r2SCAN meta-GGA predicts that BaAg2AuZn [#44] has a real part of the dielectric constant at a wavelength of 633 nm of -11 and an optical dielectric constant (imaginary part, 633 nm) of 13.
r2SCAN+rVV10 gives Ra5SrS6 [C2/m] an average Bader charge of Ra of 1.49 e, an average Bader charge of Sr of 1.55 e and an average Bader charge of S of -1.50 e.
r2SCAN+rVV10 gives Ta2PtTe6 [#12] an electronic density of states at the Fermi level N(E_F) of 0.23 per eV per atom.
r2SCAN meta-GGA predicts that CaMgPtSn [Amm2] has an electronic density of states at the Fermi level N(E_F) of 0.35 per eV per atom.
r2SCAN+rVV10 shifted to the HSE06 gap gives CsLiUP2S8 [R-3c] a theoretical absorption onset relative to the band gap of 0.16 eV, a threshold energy for direct absorption of 10 per micrometer of 3.63 eV, an α_direct at λ = 589 nm of 0.00 per μm and a η_max of an ideal 0.5 μm thick solar cell (direct transitions only) of 4.9 %.
r2SCAN meta-GGA gives NiCu3 [Fm-3m] an average volume per atom of 11 Å³/atom.
HSE06 hybrid DFT predicts that V3Cr8Al [P3m1] has a theoretical E_g of 0.0 eV.
r2SCAN+rVV10 gives C15H11NO4 [P-1] an electron occupation of the 2p subshell per nitrogen atom of 3.5 and an occupied N 2p band center relative to the valence band maximum of -6.82 eV.
r2SCAN+rVV10 predicts that LiBaTaS4 [#11] has a first-neighbor distance r(Ta–S) of 2.25 angstrom, a first-neighbor distance r(Li–S) of 2.56 angstrom and a first-neighbor distance r(Ba–S) of 3.10 angstrom.
r2SCAN meta-GGA gives Cs2CrH5 [P4/mmm] a first-neighbor distance r(Cr–H) of 1.74 angstrom and a first-neighbor distance r(Cs–H) of 3.08 angstrom.
r2SCAN meta-GGA gives Au2CuAl [Fm-3m] a bandgap calculated with spin–orbit coupling (SOC) of 0.00 eV.
r2SCAN meta-GGA predicts that Er2(CO3)3 [#199] (remark: 4f levels left out) has a theoretical E_g of 6.6 eV.
r2SCAN meta-GGA predicts that Cu5Al [#65] has an abs. cross section per particle volume (small sphere in water, 400–700 nm) of 27 μm²/μm³ and an abs. cross section per particle volume (small sphere in water, 700–1350 nm) of 0.87 μm²/μm³.
r2SCAN meta-GGA predicts that Sc4CoRh3 [Pmmm] has an electron occupation of the 3d subshell per scandium atom of 1.8, an E_F-referenced center of mass of the occupied Sc 3d partial DOS of -2.38 eV, an electron occupation of the 3d subshell per cobalt atom of 7.9, an E_F-referenced center of mass of the occupied Co 3d partial DOS of -1.91 eV, an electron occupation of the 4d subshell per rhodium atom of 8.4 and an E_F-referenced center of mass of the occupied Rh 4d partial DOS of -2.83 eV.
r2SCAN meta-GGA predicts that HfTiNb [#12] has a plasma energy ħω_p of 3.47 eV, a Fermi-surface rms average of v_F of 2.92 ×10⁵ m/s, a product of resistivity and mean free path of 12.8 ×10⁻¹⁶ Ω m², a min. plasma freq. of 3.12 eV, a max. plasma freq. of 3.96 eV and a ρ × λ (best axis) of 10.4 ×10⁻¹⁶ Ω m².
r2SCAN meta-GGA predicts that Pd8P [I4/mmm] has an avg. Bader vol. (Pd) of 14.7 Å^3 and an avg. Bader vol. (P) of 14.1 Å^3.